Computed values

compound & case & functional & remark & result \\
\hline
In-Ga-O in the amorphous phase (In:Ga at. ratio 1:5) & Ga atom (bonded to 6 O at 1.85 to 2.31 Å), sample 2, generated by quenching, no defect introduced & r2SCAN with semicore states & such values missed their lab check; a learned potential made the glass & ⁷¹Ga quadrupole coupling constant (C_Q) 28.3 MHz \\
amorphous multicomponent oxide with In, Ga and Zn cations in a mole ratio of 1:3:2 & Ga atom (bonded to 4 O; 3.64 Å from the defect) at interstitial H (charge +1; as a hydroxyl; nearest metals Ga at 2.5 Å, Zn at 2.6 Å, Zn at 2.6 Å, Zn at 2.7 Å and Zn at 2.7 Å) & HSE06 on r2SCAN geometries & such values missed their lab check; a learned potential made the glass & ⁷¹Ga quadrupole coupling constant (C_Q) 12.7 MHz \\
low-density non-crystalline InGaZnO$_{4}$ (mass density 5.53 g/cm³) & Ga atom (bonded to 4 O; 3.70 Å from the defect) at interstitial H (charge -1; as H on metal; nearest metals Zn at 1.6 Å, Zn at 1.7 Å, Zn at 2.5 Å, Zn at 2.9 Å and Zn at 3.1 Å) & LAK on r2SCAN geometries & such values missed their lab check; a learned potential made the glass; usually not the lowest form at this charge; includes a lasting rearrangement of the glass; the sign means little, as η is near 1 & ⁷¹Ga quadrupole coupling constant (C_Q) 7.4 MHz \\
Ga-Zn-O in the amorphous phase (Ga:Zn at. ratio 5:1) & Ga atom (bonded to 5 O; 3.46 Å from the defect) at an O vacancy holding two H (charge 0; as two H on metals; the missing O was bonded to 2 Ga and 2 Zn; nearest metals Zn at 1.8 Å, Ga at 2.0 Å, Ga at 2.1 Å, Zn at 2.3 Å and Ga at 3.3 Å) & HSE06 on r2SCAN geometries & such values missed their lab check; a learned potential made the glass & ⁷¹Ga quadrupole coupling constant (C_Q) -31.7 MHz \\
Ga-Zn-O in the amorphous phase (Ga:Zn at. ratio 2:1) & Ga atom (bonded to 4 O at 1.80 to 1.87 Å) (the higher in coupling of 2 such), sample 1, generated by quenching, no defect introduced & r2SCAN with semicore states & such values missed their lab check; a learned potential made the glass & ⁷¹Ga quadrupole coupling constant (C_Q) 17.6 MHz \\
amorphous-phase Ga$_{2}$O$_{3}$ & Ga atom (bonded to 4 O at 1.81 to 1.86 Å), sample 3, generated by quenching, no defect introduced & LAK on r2SCAN geometries & such values missed their lab check; a learned potential made the glass; the sign means little, as η is near 1 & ⁷¹Ga quadrupole coupling constant (C_Q) 17.2 MHz \\
amorphous multicomponent oxide with In, Ga and Zn cations in a mole ratio of 1:2:1 & Ga atom (bonded to 5 O; to 4 O without the defect; 2.95 Å from the defect) at interstitial H (charge -1; as a hydroxyl; nearest metals In at 2.5 Å, In at 2.6 Å, In at 2.6 Å, Ga at 2.9 Å and In at 3.0 Å) & r²SCAN & such values missed their lab check; a learned potential made the glass; it may ionize in a larger cell; metals trap two of the electrons, and in HSE06 such forms are almost never as stable as charge +1; includes a lasting rearrangement of the glass & ⁷¹Ga quadrupole coupling constant (C_Q) 24.7 MHz; asymmetry η$_{Q}$ of the quadrupole coupling tensor 0.43 \\
amorphous multicomponent oxide with In, Ga and Zn cations in a mole ratio of 3:1:2 & Ga atom (with a share of the trapped electrons; neighbours O at 1.88, 1.89 and 1.94 Å; nearest metal Zn at 2.75 Å; 1.46 Å from the defect) at an O vacancy (charge 0; the missing O was bonded to 2 In, 1 Ga and 1 Zn; nearest metals Ga at 1.5 Å, In at 1.9 Å, Zn at 2.0 Å, In at 2.6 Å and Ga at 3.0 Å) & LAK on r2SCAN geometries & such values missed their lab check; a learned potential made the glass & ⁷¹Ga quadrupole coupling constant (C_Q) 11.8 MHz; asymmetry η$_{Q}$ of the quadrupole coupling tensor 0.76 \\
amorphous multicomponent oxide with In, Ga and Zn cations in a mole ratio of 2:2:1 & Ga atom (bonded to 5 O at 1.87 to 2.08 Å), sample 1, generated by quenching, no defect introduced & r²SCAN & such values missed their lab check; a learned potential made the glass & ⁷¹Ga quadrupole coupling constant (C_Q) 12.0 MHz; asymmetry η$_{Q}$ of the quadrupole coupling tensor 0.89 \\
Ga-Zn-O in the amorphous phase (Ga:Zn at. ratio 1:1) & Ga atom (bonded to 4 O; 3.66 Å from the defect) at interstitial H (charge -1; as H on metal; nearest metals Zn at 1.6 Å, Ga at 2.2 Å, Ga at 2.4 Å, Ga at 2.9 Å and Ga at 3.0 Å) & r²SCAN & such values missed their lab check; a learned potential made the glass; usually not the lowest form at this charge & ⁷¹Ga quadrupole coupling constant (C_Q) -20.5 MHz; asymmetry η$_{Q}$ of the quadrupole coupling tensor 0.23 \\
amorphous multicomponent oxide with In, Ga and Zn cations in a mole ratio of 5:1:6 & Ga atom (neighbours O at 1.84, 1.88 and 1.89 Å; H at 1.64 Å; nearest metal Zn at 3.08 Å; 1.64 Å from the defect) at an O vacancy holding one H (charge +1; as H on metal; the missing O was bonded to 1 In, 1 Ga and 1 Zn; nearest metals Ga at 1.8 Å, Zn at 2.0 Å, In at 2.5 Å, Zn at 3.3 Å and In at 3.8 Å) & LAK on r2SCAN geometries & such values missed their lab check; a learned potential made the glass; the sign means little, as η is near 1 & ⁷¹Ga quadrupole coupling constant (C_Q) -16.5 MHz; asymmetry η$_{Q}$ of the quadrupole coupling tensor 0.98 \\
amorphous In-Ga oxide (In:Ga = 1:2) & Ga atom (bonded to 4 O and 1 H; to 5 O without the defect; 1.85 Å from the defect) at an O vacancy holding two H (charge +2; as one H on metal and a hydroxyl; the missing O was bonded to 4 Ga; nearest metals Ga at 1.8 Å, Ga at 2.0 Å, Ga at 2.2 Å, Ga at 2.2 Å and Ga at 3.3 Å) & HSE06 on r2SCAN geometries & such values missed their lab check; a learned potential made the glass & ⁷¹Ga quadrupole coupling constant (C_Q) -17.3 MHz \\
amorphous In-Ga-Zn oxide (In:Ga:Zn = 1:1:2) & Ga atom (bonded to 4 O at 1.81 to 1.88 Å), defect-free, quenched sample 2 & HSE06 on r2SCAN geometries & such values missed their lab check; a learned potential made the glass & ⁷¹Ga quadrupole coupling constant (C_Q) -18.7 MHz \\
amorphous In-Ga oxide (In:Ga = 2:1) & Ga atom (bonded to 4 O; to 5 O without the defect; 3.17 Å from the defect) at an O vacancy (charge +2; the missing O was bonded to 3 In and 1 Ga; nearest metals Ga at 2.1 Å, In at 2.4 Å, In at 2.6 Å, Ga at 3.2 Å and In at 3.3 Å) & r²SCAN & such values missed their lab check; a learned potential made the glass & ⁷¹Ga quadrupole coupling constant (C_Q) 30.5 MHz; asymmetry η$_{Q}$ of the quadrupole coupling tensor 0.27 \\
amorphous In-Ga-Zn oxide (In:Ga:Zn = 1:4:1) & Ga atom (bonded to 5 O; 3.18 Å from the defect) at interstitial H (charge -1; as H on metal; nearest metals In at 1.9 Å, In at 2.0 Å, Zn at 2.8 Å, In at 2.9 Å and Ga at 3.2 Å) & HSE06 on r2SCAN geometries & such values missed their lab check; a learned potential made the glass; usually not the lowest form at this charge & ⁷¹Ga quadrupole coupling constant (C_Q) 21.9 MHz \\
In-Ga-O in the amorphous phase (In:Ga at. ratio 1:1) & Ga atom (bonded to 4 O; to 5 O without the defect; 3.62 Å from the defect) at an O vacancy holding two H (charge +2; as one H on metal and a hydroxyl; the missing O was bonded to 1 In and 2 Ga; nearest metals Ga at 1.8 Å, Ga at 1.9 Å, In at 2.4 Å, Ga at 3.4 Å and In at 3.8 Å) & LAK on r2SCAN geometries & such values missed their lab check; a learned potential made the glass & ⁷¹Ga quadrupole coupling constant (C_Q) 13.8 MHz \\
Ga-Zn-O in the amorphous phase (Ga:Zn at. ratio 1:2) & Ga atom (bonded to 4 O; 3.02 Å from the defect) at interstitial H (charge -1; as a hydroxyl; nearest metals Zn at 2.5 Å, Zn at 2.7 Å, Zn at 2.8 Å, Ga at 2.9 Å and Ga at 3.0 Å) & r²SCAN & such values missed their lab check; a learned potential made the glass; it may ionize in a larger cell; metals trap two of the electrons, and in HSE06 such forms are almost never as stable as charge +1 & ⁷¹Ga quadrupole coupling constant (C_Q) 16.7 MHz; asymmetry η$_{Q}$ of the quadrupole coupling tensor 0.81 \\
amorphous multicomponent oxide with In, Ga and Zn cations in a mole ratio of 3:1:1 & Ga atom (bonded to 5 O; 2.85 Å from the defect) at interstitial H (charge +1; as a hydroxyl; nearest metals In at 2.6 Å, In at 2.7 Å, In at 2.8 Å, Ga at 2.8 Å and In at 3.0 Å) & LAK on r2SCAN geometries & such values missed their lab check; a learned potential made the glass & ⁷¹Ga quadrupole coupling constant (C_Q) 15.3 MHz \\